| Compound | System | Theory | Minimum Ni-Ru distance [Å] | Nickel solute charge by Bader partitioning [e] | Change in grain boundary normal expansion with respect to the clean boundary [Å] |
|---|---|---|---|---|---|
| Ni at the (11-21)[1-100] symmetric tilt grain boundary in hcp Ru | substitutional at Ru site, 4.77 solute atoms/nm² | DFT-r2SCAN | 2.47 | 0.03 | -0.09 |